Computed values

formula; case; method; remark; ML thickness (top atom of uncoated substrate to top atom of film, leaving out H) [Å]
pristine Co(0001); ordered monolayer of the alkyne C6H10 (R-C≡CH → RCC* + ½ H2, R = butyl), 5.44 molecules/nm², 2 per cell; rev-vdW-DF2; this kind of calculation missed its lab check; 6.4
pristine Cu(100); ordered monolayer of the thiol C6H6S (R-SH → RS* + ½ H2, R = phenyl), 3.94 molecules/nm², 2 per cell; rev-vdW-DF2; "this kind of calculation missed its lab check; without the metal adatoms that real thiolates bind"; 6.0
bare Mo(110); ordered monolayer of the alkyne C8H6 (R-C≡CH → RCC* + ½ H2, R = phenyl), 4.77 molecules per nm², 2 per cell; rev-vdW-DF2; this kind of calculation missed its lab check; 6.0
bare α-Al2O3(0001); ordered monolayer of the amine C4H11N (R-NH2 → RNH2*, R = butyl), 2.56 molecules per nm², 1 per cell; rev-vdW-DF2; this kind of calculation missed its lab check; 3.2